At the r2SCAN level, orthorhombic RhW [Pmma, orthorhombic] shows a net magnetization of 0.0 μB per atom.

At the r2SCAN+rVV10 level, tetragonal ordered GaSb0.75P0.25 [I-42m, tetragonal] shows a net magnetization of 0.0 μB per atom.

According to HSE06, stannite Cu2ZnSiTe4 [I-42m] has a net magnetization of 0.0 μB per atom.

According to HSE06, ZrMo2O8 [C2/c] has a net magnetization of 0.0 μB per atom.

At the optB86b-vdW level, monoclinic Pb3S2Br2 [C2/m, monoclinic] shows a net magnetization of 0.0 μB per atom.

According to r2SCAN, ErMnNi4 [F-43m] (remark: 4f moments left out) has a net magnetization of 0.9 μB per atom.

According to r2SCAN+rVV10, rhombohedral Sc4TeS2 [R-3m, rhombohedral] has a net magnetization of 0.0 μB per atom.

According to r2SCAN, tetragonal Pd4Fe5 [I4/mmm, tetragonal] has a net magnetization of 1.8 μB per atom.

According to r2SCAN+U, orthorhombic MoRb2O4 [Pnma, orthorhombic] has a net magnetization of 0.0 μB per atom.

According to r2SCAN, orthorhombic Pd4Sc5Si6 [Immm, orthorhombic] has a net magnetization of 0.0 μB per atom.

According to vdW-DF-cx, Ge2Se3 [P-31m] has a net magnetization of 0.0 μB per atom.

At the r2SCAN level, FeCo3Ge [Cmcm] shows a net magnetization of 1.5 μB per atom.

According to r2SCAN, tetragonal YLi4Ge2 [P4_2/mnm, tetragonal] has a net magnetization of 0.0 μB per atom.

At the r2SCAN level, LaNi2Si [R-3m] shows a net magnetization of 0.0 μB per atom.

According to r2SCANh, dolomite-type BaSnB2O6 has a net magnetization of 0.0 μB per atom.

According to r2SCAN+U, Li2Ni3F8 [P4332] (remark: the magnetic order is undecided) has a net magnetization of 0.5 μB per atom.

According to r2SCAN, triclinic GaCo4Fe7 [P-1, triclinic] has a net magnetization of 2.2 μB per atom.

At the r2SCAN level, rhombohedral IrSb6O12 [R-3, rhombohedral] shows a net magnetization of 0.0 μB per atom.

According to r2SCAN+rVV10, tetragonal SnGa4Sb2Se [I-42m, tetragonal] has a net magnetization of 0.0 μB per atom.

At the r2SCAN+rVV10 level, tetragonal In3CuP2Se2 [P-4m2, tetragonal] shows a net magnetization of 0.0 μB per atom.

According to optB86b-vdW, tetragonal HfSiS [P4/nmm, tetragonal] has a net magnetization of 0.0 μB per atom.

At the r2SCAN level, orthorhombic In5Rh6Ta [Cmmm, orthorhombic] shows a net magnetization of 0.0 μB per atom.

At the HSE06 level, monoclinic ordered In0.5Ga0.5AlO3 [C2/c, monoclinic] shows a net magnetization of 0.0 μB per atom.

According to HSE06, Ca3UO6 [R-3] has a net magnetization of 0.0 μB per atom.